Simulation summary

- double perovskite Ba$_{2}$YSbO$_{6}$ (Fm$\bar{3}$m), start: r²SCAN: GW (G0W0@r²SCAN) theoretical band gap 6.34 eV
- HgCd$_{2}$O$_{3}$ (R$\bar{3}$m): hybrid DFT (HSE06) theoretical band gap 1.31 eV